Simulation summary

## rhombohedral LaYAl2O6 (R32, No. 155)
PBEsol results
remark: doubtful: the cell and its end members may not have kept one structure
alloy formation enthalpy from the R-3c parent compounds YAlO3 and LaAlO3: 15.29 meV atom⁻¹